CdInTeSe (P4/mmm), +3% uniaxial deformation along [110]
functional: PBE+D4
density of states within about 0.2 eV of the Fermi level: 0.236 states/eV per atom
mean Fermi velocity: 10.91 10⁵ m/s
energy relative to the unstrained cell: 6.577 meV/atom
uniaxial stress, positive in tension: 2.492 GPa

Re3C (Cmcm), at 6 GPa
functional: DFT (LDA)
density of states within about 0.2 eV of the Fermi level: 0.291 states/eV per atom

2H-tantalum(IV) sulfide
functional: DFT (LDA)
density of states within about 0.2 eV of the Fermi level: 0.754 states/eV per atom

NbPI (P-6m2), at 0.5 gigapascals
functional: DFT (LDA)
density of states within about 0.2 eV of the Fermi level: 0.892 states/eV per atom

WPb<sub>2</sub> (P6<sub>2</sub>22), biaxially strained by +1% in the (0001) plane
functional: DFT-PBEsol
density of states within about 0.2 eV of the Fermi level: 0.655 states/eV per atom
energy relative to the unstrained cell: 2.134 meV/atom
mean in-plane stress, positive in tension: 1.335 GPa

ZrTiSi2 (Pmmm)
functional: DFT-PBE
density of states within about 0.2 eV of the Fermi level: 0.520 states/eV per atom
mean Fermi velocity: 4.412 10⁵ m/s
shear modulus (Hill average): 35.68 GPa
Young's modulus (Hill average): 97.46 GPa
Poisson's ratio (Hill average): 0.366
longitudinal speed of sound in a polycrystal: 5.836 km/s

Ga<sub>2</sub>AsCl (P-6m2)
functional: rev-vdW-DF2
density of states within about 0.2 eV of the Fermi level: 0.230 states/eV per atom

SnSi3 (P3m1), on the lattice of GeSi3
functional: DFT-PBEsol
density of states within about 0.2 eV of the Fermi level: 0.124 states/eV per atom

CoNi<sub>2</sub>Cu<sub>2</sub> (R-3m)
functional: DFT-PBEsol
density of states within about 0.2 eV of the Fermi level: 0.967 states/eV per atom
spin polarisation near the Fermi level: -64.24 %
largest spin moment on one atom: 1.646 μB

MoReS<sub>2</sub>Se<sub>2</sub> (P-6m2), ε<sub>biax</sub> = +1.5% in the (0001) plane, all other strains zero
functional: r2SCAN+D3(BJ)
density of states within about 0.2 eV of the Fermi level: 0.598 states/eV per atom
energy relative to the unstrained cell: 4.702 meV/atom
mean in-plane stress, positive in tension: 2.244 GPa

CoCu (P3m1), +1% biaxial strain in the (0001) plane
functional: DFT-PBEsol
density of states within about 0.2 eV of the Fermi level: 0.789 states/eV per atom
spin polarisation near the Fermi level: -56.24 %
largest spin moment on one atom: 1.688 μB

PbSiCSn (P3m1)
functional: DFT-r2SCAN
density of states within about 0.2 eV of the Fermi level: 0.421 states/eV per atom

ε-Ag<sub>3</sub>Sn, +1.6% uniaxial deformation along [001]
functional: r2SCAN+rVV10
density of states within about 0.2 eV of the Fermi level: 0.288 states/eV per atom

Ni2Si (P-62m), on the lattice of Pt2Si
functional: WC
density of states within about 0.2 eV of the Fermi level: 0.389 states/eV per atom

CoFe (P4/nmm)
functional: DFT-PBEsol
density of states within about 0.2 eV of the Fermi level: 0.798 states/eV per atom
mean Fermi velocity: 3.725 10⁵ m/s
spin polarisation near the Fermi level: -25.05 %
largest spin moment on one atom: 2.363 μB
Drude plasma energy (mean over directions): 6.115 eV
Drude plasma energy (in the basal plane): 6.456 eV
measured: CoFe (CuZn type, Pm-3m): ordered moment 3 μB (for Fe, ordered state)

La<sub>2</sub>AuCoSb<sub>4</sub> (P-4m2), biaxially strained by -1.5% in the (001) plane
functional: DFT (LDA)
density of states within about 0.2 eV of the Fermi level: 0.648 states/eV per atom
spin polarisation near the Fermi level: -45.90 %
largest spin moment on one atom: 1.344 μB
mean in-plane stress, positive in tension: -1.730 GPa

TiNb<sub>2</sub>TaC<sub>4</sub> (P2/m), +1.5% uniaxial deformation along [100]
functional: DFT-PBE
density of states within about 0.2 eV of the Fermi level: 0.352 states/eV per atom
energy relative to the unstrained cell: 3.472 meV/atom
uniaxial stress, positive in tension: 6.834 GPa

NiAs-type ferrous sulfide, same cell size and shape as FeSe
functional: SCAN
density of states within about 0.2 eV of the Fermi level: 1.146 states/eV per atom
mean Fermi velocity: 2.228 10⁵ m/s
spin polarisation near the Fermi level: -41.32 %
largest spin moment on one atom: 3.274 μB
measured: unstrained FeS (NiAs type, P63/mmc): ordered moment 4 μB (for Fe)

NbW<sub>3</sub> (P4/mmm)
functional: BLYP
density of states within about 0.2 eV of the Fermi level: 0.397 states/eV per atom
mean Fermi velocity: 8.129 10⁵ m/s

Hf<sub>3</sub>Ta<sub>2</sub> (P3m1)
functional: DFT-PBEsol
density of states within about 0.2 eV of the Fermi level: 1.356 states/eV per atom

TiW<sub>5</sub> (Cmmm)
functional: SCAN
density of states within about 0.2 eV of the Fermi level: 0.466 states/eV per atom

KVOS (Pmm2)
functional: DFT-PBEsol
density of states within about 0.2 eV of the Fermi level: 0.400 states/eV per atom
mean Fermi velocity: 2.451 10⁵ m/s
spin polarisation near the Fermi level: 99.89 %
largest spin moment on one atom: 1.772 μB

Cu<sub>2</sub>NI (I-4m2)
functional: DFT-PBE
density of states within about 0.2 eV of the Fermi level: 0.648 states/eV per atom
mean Fermi velocity: 3.435 10⁵ m/s

L12 ScPd3 (Pm-3m)
functional: DFT-r2SCAN
density of states within about 0.2 eV of the Fermi level: 0.581 states/eV per atom
mean Fermi velocity: 4.015 10⁵ m/s